Simulation summary

## gaseous ZnMe(Me-amd), name: (N,N'-dimethylacetamidinato)(methyl)zinc
ωB97M-V without VV10//ωB97X-D3(BJ) results
dipole moment: 2.73 D

## amorphous mixed oxide of indium, gallium and zinc in the atomic proportions 2:2:1, O atom (bonded to 1 In and 2 Ga at 1.84 to 2.14 Å), pristine structure from quench run 4
DFT (r2SCAN) results
remark: such values missed their lab check; a learned potential made the glass
quadrupole coupling C_Q of ¹⁷O: 5.54 MHz
field-gradient asymmetry η: 0.53

## TiSi (Pnma), (201)-oriented surface, outer planes as cut: TiSi/Si/Si/TiSi at depths of 0.0/0.6/0.9/1.5 Å, axes: 6.5 × 3.6 × 5.0 Å
RPBE//rev-vdW-DF2 results
remark: not checked against measurements
surface energy (at mid-range chemical potentials): 2.36 J/m2

## gaseous SiI(CH3)3, p = 10 Pa, p(N2) = 100 Pa
unimolecular rate theory on ωB97M-V//PBE0-D3(BJ) results
remark: this method missed its lab check on main-group rates; faster routes may be missing
log10 of the total one-step unimolecular decomposition rate in s⁻¹ (100 °C): -27.2
log10 of the total one-step unimolecular decomposition rate in s⁻¹ (200 °C): -18.6
log10 of the total one-step unimolecular decomposition rate in s⁻¹ (300 °C): -12.9
log10 of the total one-step unimolecular decomposition rate in s⁻¹ (400 °C): -8.9
temperature at which the total one-step unimolecular decomposition rate reaches 0.01 s⁻¹: 660 °C

## the Σ85 (11 7 0)[001] symmetric tilt grain boundary in bcc W
RPBE results
remark: not checked against measurements
work of separation: 4.42 J/m²

## an isolated pair of neutral As and Y atoms, lowest electronic state found, head-on collision, by centre-of-mass energy
scalar-relativistic ωB97M-V results
remark: not checked against measurements
distance of closest approach (at 1 eV): 1.932 Å
distance of closest approach (at 3 eV): 1.844 Å
distance of closest approach (at 10 eV): 1.653 Å
distance of closest approach (at 30 eV): 1.407 Å
distance of closest approach (at 100 eV): 1.115 Å
distance of closest approach (at 300 eV): 0.852 Å

## epitaxial Pd strained to the in-plane lattice of Mg(0001), 2 ML
r²SCAN+rVV10 results
work function: 5.06 eV
shortest distance from the first layer to substrate Mg: 2.60 Å
magnitude of the top layer's Hirshfeld spin moment per atom: 0.00 μB
top layer's d-band centre relative to the Fermi level: -1.16 eV

## zincblende SiC, cadmium incorporated on the carbon sublattice (CdC)
r²SCAN with HSE06 band edges results
remark: a further charge may be stable
highest stable charge: 4 e
lowest stable charge: 0.00 e

## one H substituting for O in amorphous In-Ga-Zn oxide (In:Ga:Zn = 4:2:3), total charge +1, r(H–Zn) = 1.62 Å, r(H–In) = 2.01 Å, r(H···O) = 2.65 Å to the nearest O
DFT (r2SCAN) results
remark: a learned potential made the glass; this method's wavenumbers just missed their lab check
highest harmonic wavenumber of H: 1642 cm-1
Bader charge of H: -0.45 e

## Ir_1 on Al(111)
transition-state theory on RPBE results
remark: the same calculation in r2SCAN+rVV10 missed its lab check on barriers; the adatom is metastable, as it's lower once it enters or rearranges the surface; the prefactor is assumed, and may be tenfold off
rate per path of hopping in the easiest direction (25 °C): 4.5e+09 s⁻¹
rate per path of hopping in the easiest direction (100 °C): 2.4e+10 s⁻¹
rate per path of hopping in the easiest direction (250 °C): 1.8e+11 s⁻¹
rate per path of hopping in the easiest direction (400 °C): 5.7e+11 s⁻¹

## one Co atom on free-standing graphene with a divacancy
r²SCAN+rVV10 results
remark: this method missed its lab check
binding energy (at its deepest site, against the free atom, positive if bound): 6.09 eV
energy relative to the free atom (at the transition state for passing through): -6.05 eV
energy relative to bulk Co (at its deepest site): -1.19 eV
energy relative to bulk Co (at the transition state for passing through): -1.16 eV
energy relative to an adatom on the pristine sheet (at its deepest site): -5.26 eV
energy relative to an adatom on the pristine sheet (at the transition state for passing through): -5.23 eV

## free pair of neutral rubidium and tungsten atoms, lowest electronic state found, unrestricted calculation
scalar-relativistic LDA results
remark: unlike r2SCAN's
net number of unpaired spins (0.35 Å apart): 1
net number of unpaired spins (1.8 Å apart): 3